* MgZnCd2Te4 (Cm): revPBE0 calculated electronic band gap 2.60 eV
* SrCaNi2C2 (Fmmm): BLYP calculated electronic band gap 0.00 eV